Computed values

hexagonal ZrB2 (P6/mmm), structure type AlB2, tensile axis ∥ [0001], other σij = 0; r²SCAN; interatomic distance of the most elongated Zr-B neighbor pair at 0% strain in tension 2.549 Å; interatomic distance of the most elongated Zr-B neighbor pair at 1% strain in tension 2.559 Å; interatomic distance of the most elongated Zr-B neighbor pair at 2.5% strain in tension 2.574 Å; interatomic distance of the most elongated Zr-B neighbor pair at 5% strain in tension 2.601 Å; interatomic distance of the most elongated Zr-B neighbor pair at 7.5% strain in tension 2.628 Å; interatomic distance of the most elongated Zr-B neighbor pair at 10% strain in tension 2.657 Å
gas-phase dissociation ZnMe2(OMe2) → ZnMe(OMe2) + CH3; CCSD(T)//ωB97X-D3(BJ) (remark: not checked against measurements); D_0 3.27 eV
β-Si3N4 (0001) surface without adsorbates, C atom (in C6H17N2Si; bonded to 3 H and N; C-N 1.50 Å; one of 3 alike) of reacted SiMe2(NMe2)2 (split into C6H17N2Si (on N and Si) and H (on N)), θ = 0.67 nm⁻²; r2SCAN+rVV10 (remark: the surface is metastable, as it has a lower form; other products may be lower); r(C-H) 1.09 Å; perpendicular height above the outermost heavy atom of the adsorbate-free substrate 2.4 Å
clean monoclinic HfO2(-111) slab, N atom (bonded to 2 C and Zr, and to Hf of the surface; N-C 1.46 to 1.48 Å, N-Zr 2.37 Å, N-surface Hf 2.37 Å) of intact adsorbed ZrCp(NMe2)3, θ = 0.76 nm⁻²; r2SCAN ΔSCF on r2SCAN+rVV10 geometries (remark: its lab check passed, but had no case like this); BE(N 1s) relative to E_vac of the surface prior to adsorption (single-line experimental calibration) 403.20 eV
cubic InP (F-43m), complex of a missing P atom and a substitutional Si impurity at the In site, charge +1, Cs symmetry, local vibrational mode: the 2nd highest of 5; PBEsol at r2SCAN's lattice; harmonic wavenumber for a supercell of 64 lattice sites with single-k-point sampling 421 1/cm
hydroxylated monoclinic ZrO2(-111), with 4.5 bridging OH per nm², C atom (bonded to H, 2 C and Hf; one of 2 alike) of intact adsorbed HfCp(NMe2)3, coverage 0.75 per nm²; r2SCAN on r2SCAN+rVV10 geometries (remark: partly dissociated, with a bond stretched by over 18%; at best metastable, as a reacted form is lower; a bond of the surface opens); net Bader charge of the carbon atom in the ground state -0.17 e; C Bader charge (core-hole state, incl. hole charge) -1.29 e; adsorbate Bader electron gain in the core-hole state (overstates charge transfer) 0.15
cubic Y2O3 (Ia-3), Ca on Y's site next to N on O's site, charge +1, C1 symmetry, local vibrational mode: the only one, mainly a stretch of O-N; RPBE at r2SCAN's lattice (remark: its lab check passed, but had no case like this); harmonic vibrational frequency 968 1/cm
wurtzite AlN, complex of a substitutional Zr impurity at the Al site and a substitutional Zn impurity at the Al site, charge -1, spin 1/2, about Cs symmetry, nucleus: Al with 4 N at 1.87 to 1.88 Å, 2.95 Å from the atom with the most spin, mean of 2 alike; DD-PBE0 on HSE06 geometries (remark: the isotropic part lacks core polarization); isotropic component of the aluminum-27 hyperfine interaction 13.9 MHz; ²⁷Al dipolar hyperfine coupling b (A∥ = a_iso + 2b) 0.56 MHz